Calculated properties

F4 H2 O2 Zn3 (space group Pnnm) by r²SCAN shifted to the HSE06 gap → refractive index at 589 nm (along a) 1.57, refractive index at 589 nm (along b) 1.59, refractive index at 589 nm (along c) 1.58
LaRh3Si2 (space group Imma) by r2SCAN meta-GGA → elastic constant (C44) 110 GPa, elastic constant (C55) 80.9 GPa, elastic constant (C66) 70.8 GPa